Relaxed structures from a DFT study of a free-standing 3.22 nm thick (010) film of ZrSi2 (Cmcm); 21 atomic layers, both faces Si-terminated and cut 2.14 Å above the next Zr layer

They can include metastable forms, forms that only their symmetry keeps from distorting, and reference structures, such as a clean host or a free molecule. Many lattices were held, and may come from another functional.

A film (18 Si and 8 Zr atoms), relaxed in PBEsol:
26
Lattice="3.664 0 0 0 3.689 0 0 0 44.7" pbc="T T F"
Si 2.748 0 7.729
Si 0.916 1.844 7.743
Zr 2.748 1.844 9.934
Si 0.916 0 10.518
Si 2.748 0 12.156
Zr 0.916 1.844 12.928
Si 0.916 0 15.038
Si 2.748 1.844 15.046
Zr 2.748 0 17.168
Si 0.916 1.844 17.899
Si 2.748 1.844 19.481
Zr 0.916 0 20.228
Si 0.916 1.844 22.345
Si 2.748 0 22.355
Zr 2.748 1.844 24.472
Si 0.916 0 25.219
Si 2.748 0 26.801
Zr 0.916 1.844 27.532
Si 0.916 0 29.654
Si 2.748 1.844 29.662
Zr 2.748 0 31.772
Si 0.916 1.844 32.544
Si 2.748 1.844 34.182
Zr 0.916 0 34.766
Si 2.748 0 36.957
Si 0.916 1.844 36.971

A film (18 Si and 8 Zr atoms), relaxed in r2SCAN:
26
Lattice="3.664 0 0 0 3.689 0 0 0 44.7" pbc="T T F"
Si 2.748 0 7.443
Si 0.916 1.844 7.443
Zr 2.748 1.844 9.679
Si 0.916 0 10.339
Si 2.748 0 11.923
Zr 0.916 1.844 12.759
Si 0.916 0 14.897
Si 2.748 1.844 14.904
Zr 2.748 0 17.049
Si 0.916 1.844 17.852
Si 2.748 1.844 19.391
Zr 0.916 0 20.205
Si 0.916 1.844 22.344
Si 2.748 0 22.356
Zr 2.748 1.844 24.495
Si 0.916 0 25.309
Si 2.748 0 26.848
Zr 0.916 1.844 27.651
Si 0.916 0 29.796
Si 2.748 1.844 29.803
Zr 2.748 0 31.941
Si 0.916 1.844 32.777
Si 2.748 1.844 34.361
Zr 0.916 0 35.021
Si 2.748 0 37.257
Si 0.916 1.844 37.257
